{"formula": "hexagonal TiTaAl", "sg": "P63/mmc", "xc": "PET-OMAD-S (machine-learned potential)", "min. optical phonon freq. at Γ (imag. as negative) [1/cm]": 76.30}
{"formula": "orthorhombic SnGe2SSe2", "sg": "Imm2", "xc": "MACE-MPA-0 (machine-learned potential)", "min. optical phonon freq. at Γ (imag. as negative) [1/cm]": -99.37}
{"formula": "tetragonal calcium titanate perovskite", "case": "uniaxial [110] strain of -0.75%", "xc": "MACE-MPA-0 (machine-learned potential)", "min. optical phonon freq. at Γ (imag. as negative) [1/cm]": -114.2}
{"formula": "BaTa4O6", "sg": "P4/mmm", "xc": "DFT-PBEsol", "min. optical phonon freq. at Γ (imag. as negative) [1/cm]": 89.05}
{"formula": "Pt3Ir2Al", "sg": "Cmmm", "xc": "SevenNet-0 (machine-learned potential)", "min. optical phonon freq. at Γ (imag. as negative) [1/cm]": 22.36}
{"formula": "rhombohedral Cd5Hg2S6Se", "sg": "R3m", "xc": "Stillinger-Weber (force field)", "min. optical phonon freq. at Γ (imag. as negative) [1/cm]": 31.10}
{"formula": "trigonal SiSn", "sg": "P-3m1", "xc": "DFT-r2SCAN", "min. optical phonon freq. at Γ (imag. as negative) [1/cm]": 45.90}
{"formula": "rhombohedral Ni2CrAl3O8", "sg": "R-3m", "xc": "rigid-ion Morse (force field)", "min. optical phonon freq. at Γ (imag. as negative) [1/cm]": 185.1}
{"formula": "trigonal RbMgCrF6", "sg": "P312", "xc": "PET-OMat-S (machine-learned potential)", "min. optical phonon freq. at Γ (imag. as negative) [1/cm]": 72.57}
{"formula": "orthorhombic Sr3PbH2", "sg": "Cmcm", "xc": "DFT-PBEsol", "min. optical phonon freq. at Γ (imag. as negative) [1/cm]": 30.70}
{"formula": "rhombohedral CsRbSn2O3", "sg": "R-3m", "xc": "MACE-MPA-0+D3(BJ) (machine-learned potential)", "min. optical phonon freq. at Γ (imag. as negative) [1/cm]": 18.61}
{"formula": "COTe", "sg": "R3m", "case": "at 0.5 GPa", "xc": "HSE06+D3", "min. optical phonon freq. at Γ (imag. as negative) [1/cm]": 81.55}
{"formula": "orthorhombic WNbPt2", "sg": "Cmmm", "xc": "BEEF-vdW", "min. optical phonon freq. at Γ (imag. as negative) [1/cm]": 74.74}
{"formula": "cubic magnesium plumbide (Mg2Pb)", "sg": "Fm-3m", "xc": "vdW-DF-cx", "min. optical phonon freq. at Γ (imag. as negative) [1/cm]": 183.7}
{"formula": "monoclinic RbLiTeBr4Cl2", "sg": "C2", "xc": "DFT-PBEsol", "min. optical phonon freq. at Γ (imag. as negative) [1/cm]": 29.03}
{"formula": "rhombohedral Sc2NiGaO6", "sg": "R3", "xc": "CHGNet 0.3.0 (machine-learned potential)", "min. optical phonon freq. at Γ (imag. as negative) [1/cm]": 128.0}
{"formula": "monoclinic Y3Mg4Al2", "sg": "C2/m", "xc": "DFT-HSE06", "min. optical phonon freq. at Γ (imag. as negative) [1/cm]": 67.82}
{"formula": "tetragonal Cu3Al3SiSe8", "sg": "P-4", "xc": "PET-MAD-S 1.6 (machine-learned potential)", "min. optical phonon freq. at Γ (imag. as negative) [1/cm]": 55.45}
{"formula": "tetragonal Mn2Pt3", "sg": "I4/mmm", "xc": "MACE-MPA-0 (machine-learned potential)", "remark": "not the ground state", "min. optical phonon freq. at Γ (imag. as negative) [1/cm]": 67.07}
{"formula": "tetragonal TaMoCo5Rh", "sg": "P4/mmm", "xc": "DFT-PBEsol", "min. optical phonon freq. at Γ (imag. as negative) [1/cm]": 130.9}
{"formula": "W3CAs", "sg": "Cmcm", "xc": "DFT-HSE06", "min. optical phonon freq. at Γ (imag. as negative) [1/cm]": 44.98}
{"formula": "ScSb2O4Cl", "sg": "P4/mmm", "xc": "DFT-PBEsol", "min. optical phonon freq. at Γ (imag. as negative) [1/cm]": 71.56, "mean electronic dielectric constant ε∞": 6.669, "long-wavelength index of refraction (isotropic average)": 2.583}
{"formula": "tetragonal Pb4Ga4GeS12", "sg": "P-421c", "case": "(001) in-plane biaxial strain of +3.6%", "xc": "PET-OMAD-S (machine-learned potential)", "min. optical phonon freq. at Γ (imag. as negative) [1/cm]": 17.47}
{"formula": "orthorhombic V5AlC2", "sg": "Immm", "xc": "PET-OMat-S (machine-learned potential)", "min. optical phonon freq. at Γ (imag. as negative) [1/cm]": 141.2}